Computed values

crystal  space group  method  remark  result
hexagonal La<sub>3</sub>Ni<sub>4</sub>I  #187  r2SCAN+rVV10  the magnetic order is undecided  maximum local magnetic moment 0.32 Bohr magnetons; μ_0M_s 0.00 T; abs((N_↑ − N_↓)/(N_↑ + N_↓)) at E<sub>F</sub> 0.0 %; energy change from FM to the most stable non-FM ordering -2 meV per magnetic atom
AgCdSb2O7  Imma  r2SCAN  -  maximum local magnetic moment 0.38 Bohr magnetons; μ_0M_s 0.00 T; energy change from FM to the most stable non-FM ordering -20 meV per magnetic atom
cubic NaBa<sub>2</sub>MoO<sub>6</sub>  #225  r2SCAN+U  -  maximum local magnetic moment 0.17 Bohr magnetons; μ_0M_s 0.08 T; abs((N_↑ − N_↓)/(N_↑ + N_↓)) at E<sub>F</sub> 100 %; energy change from FM to the most stable non-FM ordering 12 meV per magnetic atom
orthorhombic Cr<sub>2</sub>RuC<sub>2</sub>  #63  r2SCAN  -  maximum local magnetic moment 1.37 Bohr magnetons; μ_0M_s 0.00 T; abs((N_↑ − N_↓)/(N_↑ + N_↓)) at E<sub>F</sub> 0.0 %; energy change from FM to the most stable non-FM ordering -119 meV per magnetic atom
orthorhombic Y<sub>2</sub>NiBr  #62  r2SCAN+rVV10  -  maximum local magnetic moment 0.08 Bohr magnetons; μ_0M_s 0.04 T; abs((N_↑ − N_↓)/(N_↑ + N_↓)) at E<sub>F</sub> 10 %; energy change from FM to the most stable non-FM ordering 16 meV per magnetic atom
UFeB4  Cmmm  r2SCAN  -  maximum local magnetic moment 1.83 Bohr magnetons; μ_0M_s 0.00 T; abs((N_↑ − N_↓)/(N_↑ + N_↓)) at E<sub>F</sub> 0.0 %; energy change from FM to the most stable non-FM ordering -5 meV per magnetic atom
InHf2Te4  R3m  r2SCAN+rVV10  -  maximum local magnetic moment 0.06 Bohr magnetons; μ_0M_s 0.01 T; abs((N_↑ − N_↓)/(N_↑ + N_↓)) at E<sub>F</sub> 5 %
monoclinic MnHfN<sub>2</sub>  #13  r2SCAN  -  maximum local magnetic moment 4.08 Bohr magnetons; μ_0M_s 0.00 T; energy change from FM to the most stable non-FM ordering -87 meV per magnetic atom